DFT results

[PBEsol+DMFT] HfCr₂SiC₄ (P3m1): largest long-lived d-shell local moment in the paramagnetic state = 0.295 Bohr magnetons, instantaneous d-shell moment (maximum over sites) = 1.907 Bohr magnetons, effective mass enhancement = 1.256
[r2SCAN] Sc4PdNi2Cu (R-3m), +1% biaxial strain in the (10-10) plane, other dimensions held: theoretical energy band gap = 0.0 eV
[r²SCAN-L] half-Heusler MgPtSb, +1% (110) biaxial strain: electronic density of states near the Fermi level (within about 0.2 eV) = 0.422 states/eV per atom, Fermi velocity averaged over the Fermi surface = 7.711 10⁵ m/s, strain energy per atom = 1.624 meV per atom, mean in-plane stress σ_∥ (positive = tensile) = 1.266 GPa
[PBEsol] MgCdS₂ (I4̄2d) (remark: without LO-TO splitting): top zone-centre optical mode = 347 1/cm
[r2SCAN] In2Al2P3Bi (Amm2) (remark: without LO-TO splitting): top zone-centre optical mode = 414 1/cm
[PBEsol] K₂Na₂SeTe (P4mm): polycrystalline shear modulus in the Voigt-Reuss-Hill approximation = 10.97 GPa, VRH-averaged elastic modulus E = 27.75 GPa, elastic stiffness constant C11 = 37.02 GPa, elastic stiffness constant C12 = 6.12 GPa, elastic stiffness constant C13 = 14.46 GPa
[PET-MAD-S 1.6 (machine-learned potential)] NbW₃ (P4₂/mmc): lowest optical phonon frequency at Γ (imaginary shown as negative) = 105.3 1/cm
[HISS] diamond cubic Si: theoretical minimum direct energy gap = 3.706 eV [measured: smallest direct gap = 3.4 eV (298 K, at Γ)]